Computed values

* clean (100) surface of TiN, (1-ethyl-1,4-cyclohexadiene)(ethylbenzene)ruthenium adsorbed on a full inhibitor layer of butanethiol (bound by BuSH → C4H9S* + ½ H2; 5.6 per nm²), 1.78 nm² surface unit cell, gas-phase pressure of 10 Pa: transition-state theory on optB88-vdW//r2SCAN+rVV10 (remark: not checked against measurements; the reference layer relaxed to a lower form; with estimated vibrations) log10 of the fractional coverage of physisorbed or chemisorbed intact molecules in equilibrium with the gas at 250 °C, not counting reactions -9.1
* bare (0001) face of ruthenium, (cyclopentadienyl)trimethoxohafnium adsorbed on a full inhibitor layer of butanethiol (bound by BuSH → C4H9S* + ½ H2; 5.7 per nm²), 1.57 nm² surface unit cell, gas-phase pressure of 10 Pa: transition-state theory on r2SCAN+rVV10 (remark: not checked against measurements; with estimated vibrations) log10 of the fractional coverage of physisorbed or chemisorbed intact molecules in equilibrium with the gas at 250 °C, not counting reactions -10.0
* OH-terminated amorphous SiO2 (4.1 OH nm⁻²), MoO2Cl2 adsorbed on a full inhibitor layer of butyltrihydroxysilane (bound by Si(nBu)(OH)3 + H* → SiC4H11O2* + H2O; 2.8 per nm²), 1.45 nm² surface unit cell, gas-phase pressure of 10 Pa: transition-state theory on HSE06-D3(BJ)//r2SCAN+rVV10 (remark: not checked against measurements; one patch of a glass that a learned potential made; the slab has a lower form; with estimated vibrations) log10 of the fractional coverage of physisorbed or chemisorbed intact molecules in equilibrium with the gas at 400 °C, not counting reactions -6.6
* bare (110) face of tungsten, bis(cyclopentadienyl)dimethylhafnium adsorbed on a full inhibitor layer of bis(dimethylamino)dimethylsilane (bound by SiMe2(NMe2)2 → SiC4H12N* + C2H6N*; 1.3 per nm²), less one molecule per cell,, 1.48 nm² surface unit cell, gas-phase pressure of 10 Pa: transition-state theory on r2SCAN+rVV10 (remark: not checked against measurements; with estimated vibrations) log10 of the fractional coverage of physisorbed or chemisorbed intact molecules in equilibrium with the gas at 250 °C, not counting reactions 0.0
* bare (110) face of molybdenum, bis(tert-butylimido)bis(dimethylamido)molybdenum adsorbed on a full inhibitor layer of pyridine (bound by pyridine → C5H4N* + ½ H2; 4.6 per nm²), 1.54 nm² surface unit cell, gas-phase pressure of 10 Pa: transition-state theory on rev-vdW-DF2//r2SCAN+rVV10 (remark: not checked against measurements; with estimated vibrations) log10 of the fractional coverage of physisorbed or chemisorbed intact molecules in equilibrium with the gas at 250 °C, not counting reactions -10.4
* OH-terminated amorphous Al2O3 (7.2 OH nm⁻²), MoO2Cl2 adsorbed on a full inhibitor layer of isopropanol (bound by iPrOH + OH* → C3H7O* + H2O; 3.6 per nm²), less one molecule per cell,, 1.11 nm² surface unit cell, gas-phase pressure of 10 Pa: transition-state theory on rev-vdW-DF2//r2SCAN+rVV10 (remark: not checked against measurements; one patch of a glass that a learned potential made; the slab has a lower form; with estimated vibrations) log10 of the fractional coverage of physisorbed or chemisorbed intact molecules in equilibrium with the gas at 400 °C, not counting reactions -6.2
* a-Si3N4 with 4.3 NH2/nm² and 4.3 NH/nm², (cyclopentadienyl)tris(dimethylamido)hafnium adsorbed on a full inhibitor layer of butylamine (bound by BuNH2 → C4H11N*; 1.7 per nm²), 1.16 nm² surface unit cell, gas-phase pressure of 10 Pa: transition-state theory on ωB97M-V//r2SCAN+rVV10 (remark: not checked against measurements; one patch of a glass that a learned potential made; the slab has a lower form; with estimated vibrations) log10 of the fractional coverage of physisorbed or chemisorbed intact molecules in equilibrium with the gas at 250 °C, not counting reactions -4.1
* OH-terminated amorphous Ta2O5 (4.7 OH nm⁻²), MoO2Cl2 adsorbed on a full inhibitor layer of trimethoxy(propyl)silane (bound by Si(nPr)(OMe)3 + H* → SiC5H13O2* + CH4O; 1.6 per nm²), less one molecule per cell,, 1.27 nm² surface unit cell, gas-phase pressure of 10 Pa: transition-state theory on ωB97M-V//r2SCAN+rVV10 (remark: not checked against measurements; one patch of a glass that a learned potential made; the slab has a lower form; with estimated vibrations) log10 of the fractional coverage of physisorbed or chemisorbed intact molecules in equilibrium with the gas at 400 °C, not counting reactions -4.8
* OH-terminated amorphous TiO2 (4.1 OH nm⁻²), MoO2Br2 adsorbed, 1.46 nm² surface unit cell, gas-phase pressure of 10 Pa: transition-state theory on rev-vdW-DF2//r2SCAN+rVV10 (remark: not checked against measurements; one patch of a glass that a learned potential made) log10 of the fractional coverage of physisorbed or chemisorbed intact molecules in equilibrium with the gas at 250 °C, not counting reactions -5.8
* bare Cu(111), methoxo(methyl)bis(methylcyclopentadienyl)hafnium adsorbed on a full inhibitor layer of 3-hexyne (bound by hexyne → C6H9* + ½ H2; 2.7 per nm²), 1.48 nm² cell, gas at 10 Pa: transition-state theory on rev-vdW-DF2//r2SCAN+rVV10 (remark: not checked against measurements; with estimated vibrations) log10 of the fractional coverage of physisorbed or chemisorbed intact molecules in equilibrium with the gas at 250 °C, not counting reactions -9.8
* bare TiSi2 (C54) (001), MoOF4 adsorbed, 1.57 nm² surface unit cell, gas-phase pressure of 10 Pa: transition-state theory on rev-vdW-DF2//r2SCAN+rVV10 (remark: not checked against measurements; a lower, reacted state exists; the slab has a lower form) log10 of the fractional coverage of physisorbed or chemisorbed intact molecules in equilibrium with the gas at 250 °C, not counting reactions 0.0
* bare Pt(111), acetylacetone (enol) adsorbed, 1.07 nm² cell, gas at 10 Pa: transition-state theory on optB88-vdW//r2SCAN+rVV10 (remark: not checked against measurements; its electronic state is in doubt) log10 of the fractional coverage of physisorbed or chemisorbed intact molecules in equilibrium with the gas at 250 °C, not counting reactions -4.6